Calculated properties

Q: What does PBE0-D3(BJ) on r2SCAN+rVV10 geometries give for the reaction La-O + H2 → La-H + H-O of one molecule with one La-O bond in amorphous LaAlO$_3$ network (one typical site: 2.64 Å bond, attacked La with 7 O neighbors, leaving O with 2 Al and 1 La neighbors, angles to the bond 92° and 113°) (remark: the same calculation in r2SCAN+rVV10 missed its lab check on reaction energies; a learned potential made the glass; other bonds change too; the search is unsure in glasses with a metal; the attacked bond doesn't fully break)?
A: The reaction energy ΔE referenced to the isolated molecule and the bare glass, negative if favorable is 1.36 eV.

Task: estimate the PBEsol on HSE06 geometries result for a pair made of a Ti-for-Ga substitution and a C-for-O substitution in monoclinic gallium oxide (charge 0, spin 1/2, on the Ga site with 6 O at a mean 2.00 Å and the O site with 3 Ga at a mean 1.87 Å, about Cs symmetry, nucleus: O with 3 Ga at 1.84 to 1.95 Å, 2.68 Å from the atom with the most spin) (remark: this charge is never the stable one).
Answer: a$_{iso}$(¹⁷O) -23.9 MHz, anisotropic ¹⁷O hyperfine coupling constant b (A∥ = a + 2b) -9.15 MHz, ¹⁷O quadrupolar coupling constant C$_Q$ 5.66 MHz and net spin within the atom's Voronoi cell 0.060 electrons

Task: estimate the HSE06 hybrid DFT result for a P-for-Si substitution in ZrSiO$_4$ (zirconium silicate) [I4$_1$/amd, #141] (μ$_{tot}$(q = +1) = 0 μB, μ$_{tot}$(q = 0) = 1 μB) (remark: one charge is never the lowest (negative U)).
Answer: donor level (+1/0) above E$_v$ 5.96 eV and donor level (+1/0) below E$_c$ 0.50 eV

Task: estimate the r2SCAN+rVV10 result for HNEt2 adsorbed on Si(111), with one H on each top Si atom (coverage 0.87 per nm², intact).
Answer: adsorption-induced deformation energy of the surface 0.00 eV, E$_{def}$(adsorbate) 0.00 eV, E$_{int}$ between the deformed adsorbate and surface -0.32 eV and non-local van der Waals contribution to the adsorption energy -0.24 eV

Task: estimate the G0W0@ωB97X-D3(BJ)//ωB97X-D3(BJ) result for gaseous Sn(OH)3 (name: trihydroxotin) (remark: not checked against measurements).
Answer: BE of occupied level 1 (levels counted from the highest, degeneracies grouped) 9.3 eV, BE of occupied level 2 (levels counted from the highest, degeneracies grouped) 11.7 eV, BE of occupied level 3 (levels counted from the highest, degeneracies grouped) 12.2 eV, BE of occupied level 4 (levels counted from the highest, degeneracies grouped) 12.3 eV, BE of occupied level 5 (levels counted from the highest, degeneracies grouped) 12.8 eV and BE of occupied level 6 (levels counted from the highest, degeneracies grouped) 13.6 eV

Task: estimate the RPBE//rev-vdW-DF2 result for the reaction Rh(CH2CHCHCH2)(Cp)* → Rh(Cp)* + CH2CHCHCH2* on Rh(211) precovered with 7.9 NH per nm² (supercell area of 1.78 nm²).
Answer: transition-state energy relative to the gas-phase reactant 2.36 eV

Q: What does r2SCAN+rVV10 give for the surface obtained by adsorbing 6.0 HCl per nm² on bare a-InGaZnO$_4$ (1.16 nm² supercell) (remark: a rebuilt layer, which a real surface needn't reach; from a provisional projection; one patch of a glass that a learned potential made)?
A: The mean ICOHP in the starting surface of the zinc–oxygen back bonds that remain intact, surface Zn subsequently bonded to 1 added Cl is -1.80 eV and the mean ICOHP of remaining zinc–oxygen back bonds after the modification at surface Zn attached to 1 added Cl is -1.84 eV.

Q: What does r2SCAN+rVV10//rev-vdW-DF2 give for the dissociation of adsorbed SiH$_2$I$_2$ into adsorbed SiH$_2$I and I on the Co-covered, Si-terminated CoSi$_2$(111) surface (5.4 Co nm⁻²) (supercell area of 1.12 nm²) (remark: the same calculation in rev-vdW-DF2 missed its lab check on clean surfaces' barriers; the saddle has no imaginary mode on a rigid slab; may include the slab's own magnetism; the barrier may be too low, as DFT didn't follow the whole path; an earlier saddle may be higher; it binds differently on the clean surface)?
A: The TS energy shift, covered minus clean surface, gas-referenced is -2.28 eV.

Q: What does HSE06 on r2SCAN geometries give for an O atom (bonded to 1 Ga and 3 Zn; 3.71 Å from the defect) at an O vacancy (charge +2; the missing O was bonded to 2 In and 2 Zn; nearest metals Zn at 2.2 Å, In at 2.2 Å, Zn at 2.6 Å, In at 2.6 Å and Ga at 3.3 Å) in amorphous oxide with a metal composition of In:Ga:Zn = 5:1:6 (remark: such values missed their lab check; a learned potential made the glass)?
A: The nuclear quadrupole coupling constant C_Q of ¹⁷O is -2.01 MHz.

Task: estimate the B3LYP-D4/C-PCM result for the fourth intermediate in the aqueous cleavage of the Si-Si bond of SiF2-Si on an edge of a ten-atom cage cut from silicon and capped with H, as on a (100) face (a cluster model of silicon) by NH2O⁻ (3 further explicit waters, etchant at 1 mol/L, associative path; at this point: with the bond broken and a new group on the center).
Answer: length of the Si–Si bond to the leaving group 4.280 Å

Task: estimate the HSE06 on r2SCAN geometries result for a Ga atom (bonded to 4 O; 3.16 Å from the defect) at interstitial H (charge -1; as H on metal; nearest metals In at 1.8 Å, In at 2.0 Å, Ga at 2.7 Å, Ga at 2.9 Å and Ga at 3.0 Å) in indium gallium oxide (amorphous, 1 In per 2 Ga) (remark: such values missed their lab check; a learned potential made the glass; usually not the lowest form at this charge).
Answer: ⁷¹Ga quadrupolar coupling constant C_Q 14.3 MHz

Q: What does DFT (PBEsol) give for the V(bcc)(110)/W(bcc)(110) junction (layers listed bottom to top, 9:8 commensurate supercell, up to 0.1% strain, close-packed directions misaligned by 19° between successive crystals) (remark: the same calculation in r2SCAN missed its lab check; an idealized interface)?
A: The work of adhesion of W on V is 5.76 J/m2.

Q: What does HSE06 ΔSCF on r2SCAN geometries give for interstitial Ag in zinc blende gallium arsenide (charge +1, atom: As with 4 Ga at 2.46 to 2.54 Å and 1 Ag at 2.88 Å, 2.9 Å from the defect) (remark: such values missed their lab check; one k-point can split like atoms by about 0.3 eV)?
A: The E$_B$(As 3d) − E$_B$(As 3d, perfect crystal) is 0.26 eV.

Task: estimate the rev-vdW-DF2 result for an ordered monolayer of the alkyne C12H5F17 (Ge-H* + R-C≡CH → Ge-CH=CHR*, R = 1H,1H,2H,2H-perfluorodecyl) on H-terminated Ge(111) (one H per surface Ge atom) (remark: this kind of calculation missed its lab check).
Answer: optimal packing density among 2.41, 2.89 and 3.61 (lowest energy per molecule) 2.89 molecules/nm²

Q: What does optB88-vdW//rev-vdW-DF2 give for HCHO* dissociation to HCO* and H* on the Mo(110) surface with 2.3 preadsorbed EtCp ligands per nm² (supercell area of 1.75 nm²) (remark: the same calculation in rev-vdW-DF2 missed its lab check on clean surfaces' barriers; any barrier to entering the layer is left out)?
A: The transition-state energy relative to the gas-phase reactant is -1.61 eV.

Task: estimate the RPBE result for a Ge3≡Ge• dangling bond near the HfO$_2$/Ge(001) interface (0.6 Å into the Ge from interface 1, the upper (001) face of Ge against HfO2, total charge 0, reaction: Ge-H → H in one of that atom's back bonds) (remark: one path at one site in one model; the bonds that change differ from those named; the reactants have a lower arrangement; not checked against measurements).
Answer: E$_a$ (forward) 0.24 eV and ΔE = E$_{final}$ − E$_{initial}$ 0.16 eV

Q: What does PBE0-D3(BJ)/SMD//B3LYP-D4 give for the cleavage of the Al–N bond by aqueous F⁻ in the Al(NH$_2$)$_2$(NH$_3$)-NHAl(NH$_2$)$_2$(NH$_3$) cluster model of AlN (plus 3 explicit H2O, etchant conc. 1 M, route beginning with attachment of the incoming group to the metal) (remark: this method missed its lab check; includes the metal's uptake of water; the metal may hold too few waters; forms with a further bridge, which can be much lower, were left out)?
A: The Gibbs free energy of the reactant complex relative to the separated reactants at 25 °C is -110.9 kJ/mol, the Gibbs free energy of the first transition state (Al-F bond formation) relative to the separated reactants at 25 °C is -48.6 kJ/mol, the relative Gibbs energy of intermediate 1 (bond intact, new group other than H2O on the metal center, 25 °C, separated reactants = 0) is -107.8 kJ/mol, the ΔG‡(TS2, H transfer) measured from the separated reactants at 25 °C is -72.9 kJ/mol, the G(INT2) − G(separated reactants) at 25 °C (bond intact, new non-aqua ligand on the metal) is -93.2 kJ/mol and the ΔG‡ for Al-N bond cleavage via TS3 measured from the separated reactants at 25 °C is -68.7 kJ/mol.

Task: estimate the HSE06 hybrid DFT result for Ru on Al's site in wurtzite AlN [P63mc] (charge -2, spin 3/2, about C3v symmetry, nucleus: Ru with 4 N at 2.16 to 2.21 Å, part of the defect and with the most spin).
Answer: net spin within the atom's Voronoi cell 2.266 electrons, s-projected spin magnetization within the atom's PAW sphere 0.011 electrons, net p-electron spin within the atom's projector augmented-wave sphere 0.055 electrons, integrated d spin density inside the atomic PAW sphere 1.878 electrons and f-orbital spin population in the atom's PAW sphere 0.001 electrons

Task: estimate the HSE06 ΔSCF on r2SCAN geometries result for an O atom (neighbours Zn at 1.96 Å (which has 4 O), In at 2.09 Å (4 O), In at 2.12 Å (4 O), Zn at 2.45 Å (4 O); 2.56 Å from the defect) at an O vacancy holding one H (charge +1; as H on metal; the missing O was bonded to 1 In, 1 Ga and 2 Zn; nearest metals Ga at 1.8 Å, Zn at 2.0 Å, In at 2.5 Å, Zn at 2.6 Å and Ga at 3.2 Å) in amorphous oxide with a metal composition of In:Ga:Zn = 1:1:4 (remark: not checked against measurements; a learned potential made the glass; without the cell's charged background, about 0.2 eV higher per unit of positive charge).
Answer: O 1s chemical shift in binding energy, referenced to the average of all O sites in the defect-free film 1.03 eV

Task: estimate the spin-polarized r2SCAN+rVV10 on geometries relaxed without spin result for an MFM capacitor at V = 0 (film: Pca21 ZrO$_2$ (001), both electrodes: TiN (111) with Ti termination) (8 cation planes thick, rock-salt TiN strained to fit the film, abrupt single-domain model, polarization counted from cubic fluorite, with 1/2 O removed for each outermost cation at its top interface, polarized toward the top interface) (remark: not checked against measurements; includes any change in the interface's reconstruction).
Answer: O extraction energy from the stoichiometric interface (μ$_O$ from O$_2$ at 0 K, no correction applied) 5.47 eV per O removed

Task: estimate the PBEsol on HSE06 geometries result for an N dangling bond (backed by three Ga) with O in place of the N (charge 0; 1.0 Å into the GaN from the interface at the N face (000-1) of GaN; nearest its centre are O at 0.0 Å, Ga at 1.9 Å and Ga at 1.9 Å) in a stack of SiO2 on the polar faces of GaN (remark: atoms' shifts narrowly missed their lab check; one small model of the interface).
Answer: initial-state N 1s binding energy shift due to the defect, for a single atom 3.1 Å from the defect centre 0.06 eV, initial-state O 1s binding energy shift due to the defect, for a single atom 3.1 Å from the defect centre -0.05 eV, initial-state ΔBE(N 1s) due to the defect (avg. of 4 atoms, 3.2 Å from defect center) 0.07 eV, initial-state N 1s binding energy shift due to the defect, for a single atom 3.3 Å from the defect centre 0.10 eV and initial-state O 1s binding energy shift due to the defect, for a single atom 3.4 Å from the defect centre -0.06 eV

Q: What does r2SCAN-D4/SMD//B3LYP-D4 give for the aqueous cleavage of the Si-O bond of Si(CH3)2(OH)-OSiH3 (a cluster model of a low-k organosilicate) by HF2⁻ with NH4⁺ (3 further explicit waters, etchant at 1 mol/L, its parts already together, associative path) (remark: this method missed its lab check)?
A: The ΔG‡(25 °C, largest rise from reactants or any earlier minimum) is 69.8 kJ/mol and the log₁₀(k$_{TST}$/s⁻¹) per bond (25 °C, [preassociated etchant] = 1 M) is 0.6.

Task: estimate the PBEsol on HSE06 geometries result for a pair made of a vacancy on the N sublattice and an O-for-N substitution in wurtzite gallium nitride [P6$_3$mc, #186] (charge +1, spin 1/2, about Cs symmetry, nucleus: Ga with 3 N at 1.94 to 1.98 Å, 2.91 Å from the atom with the most spin) (remark: the isotropic part lacks core polarization).
Answer: ⁶⁹Ga isotropic hyperfine coupling 95.9 MHz and axial hyperfine coupling constant b of ⁶⁹Ga (with A∥ = a + 2b) 11.8 MHz

Task: estimate the rev-vdW-DF2 result for Si-terminated ZrSi$_2$(021) with one Zr atom 4.3 Å below the surface replaced by H (axes c < a < b, H sits at the side of the vacancy, whose formation is included).
Answer: height of H relative to the top atomic plane of the clean surface -3.00 Å, H displacement from the ideal lattice site 1.90 Å, closest hydrogen–silicon contact distance 1.79 Å, closest hydrogen–zirconium contact distance 2.00 Å, AIM atomic charge q_H -0.49 e and greatest distance moved by a host atom 0.22 Å

Q: What does rev-vdW-DF2 give for a 5-atom Ru cluster on fluorinated α-Al2O3(0001), with 15.3 bridging F per nm² (lowest form found, unreacted with the surface) (remark: the same calculation in r2SCAN+rVV10 missed its lab check)?
A: The binding energy per atom relative to isolated adatoms (positive = bound) is 3.52 eV, the adatom detachment energy (one atom, final state an isolated adatom) is 4.77 eV, the E/atom above the bulk metal is 3.51 eV, the cluster binding energy per atom with respect to atoms in vacuum (> 0 if bound) is 3.64 eV and the fragmentation energy into adsorbed clusters of 3 and 2 atoms is 5.77 eV.

Task: estimate the r2SCAN+rVV10 result for a substrate-free HfO$_2$ film 8 cation layers thick, cut parallel to the (100) plane of the tetragonal P42/nmc crystal (hkl in the 3.6 × 3.6 × 5.2 Å cell setting, NH-for-O substitution at 1 per 37 Å² on each face) (remark: not checked against measurements; it may have no barrier to the lower form; only metastable).
Answer: mean cation–OH bond distance for 2-fold coordinated OH at the surface 2.28 Å and mean net Bader charge of OH bridging 2 cations at the surface -0.73 e

Q: What does r2SCAN+rVV10//rev-vdW-DF2 give for CH$_3$(ads) → CH$_2$(ads) + H(ads) on Si-terminated PtSi(011), axes b < a < c, at an Si precoverage of 15.8 nm⁻² (supercell area of 1.58 nm²) (remark: the same calculation in rev-vdW-DF2 missed its lab check on clean surfaces' barriers; the surface itself rearranges; the layer rearranges into a lower form than its reference; the barrier may be too high, as the path starts above the reactants' lowest state; the search may have missed a lower arrangement of the layer)?
A: The reaction barrier measured from the adsorbed reactant is 2.38 eV.

Q: What does transition-state theory on HSE06-D3(BJ)//r2SCAN+rVV10 give for the etch step (*O)2SiF2 + HCl(g) + NH3(g) → (*O)SiClF2 + *OH + NH3(g) (HCl breaking the Si-O back bond, with NH3 as the proton's relay; once the site has reacted with 1 HF) on hydroxylated (101) face of α-cristobalite (SiO$_2$) bearing 4.9 Q³ silanols per nm² (cell area 1.63 nm²) (remark: r2SCAN+rVV10 missed its lab check on barriers; a higher saddle may lie on the way; a proton is already shared or passed in the adsorbed state; the products lie above the transition state; the saddle covers only a later part of the step)?
A: The log10 k (k in s⁻¹, reaction from the adsorbed state, 25 °C) is -10.4, the log10 k (k in s⁻¹, reaction from the adsorbed state, 250 °C) is -0.5 and the log10 k (k in s⁻¹, reaction from the adsorbed state, 600 °C) is 4.7.

Q: What does LAK on r2SCAN geometries give for a Zn atom (bonded to 4 O and 1 H; to 5 O without the defect; 2.20 Å from the defect) at an O vacancy with one H 2.9 Å away (charge -1; as H on metal; the missing O was bonded to 3 Ga; the metals nearest to the vacant site are Ga at 1.5 Å, Ga at 1.6 Å, Ga at 2.1 Å, Ga at 3.1 Å and Ga at 3.5 Å) in gallium zinc oxide (amorphous, 5 Ga per 1 Zn) (remark: such values missed their lab check; a learned potential made the glass; metals trap two of the electrons)?
A: The C_Q (e²qQ/h) of ⁶⁷Zn is -27.7 MHz.

Task: estimate the PBE0-D3(BJ)/SMD//B3LYP-D4 result for the aqueous cleavage of the Si-O bond of Si(OH)-O at a corner of the cube Si8O12, whose other corners bear H (a cluster model of SiO2) by HF (associative pathway, 3 additional explicit waters, etchant concentration 1 mol/L) (remark: this method missed its lab check).
Answer: ΔG‡(25 °C, largest rise from reactants or any earlier minimum) 64.3 kJ/mol and log10 of the pseudo-first-order Eyring rate constant per bond in s⁻¹ at 25 °C and 1 mol/L etchant 1.5

Q: What does RPBE on rescaled r2SCAN geometries give for P trapped at a vacancy in Pd [Fm-3m] (vacancies in equilibrium, under 1 bar of P2, if no compound forms) (remark: not checked against measurements; run without spin, though r2SCAN would give the crystal moments; beyond the dilute limit, so only a formal value)?
A: The log₁₀ solubility of P (P/host atomic ratio) at 100 °C is 17.4, the log₁₀ solubility of P (P/host atomic ratio) at 400 °C is 8.3 and the log₁₀ solubility of P (P/host atomic ratio) at 800 °C is 4.1.

Q: What does rev-vdW-DF2 give for acac ligand detachment from Ru(acac)3* to give Ru(acac)2* + acac* on Ru(0001) with Zn preadsorbed at 15.7 × 10¹⁴ atoms/cm² (1.59 nm² cell, acac: acetylacetonate) (remark: this method missed its lab check on clean surfaces' barriers; DFT didn't follow the whole path; it binds differently on the clean surface; the clean surface's value is doubtful)?
A: The TS energy shift, covered minus clean surface, gas-referenced is 3.03 eV.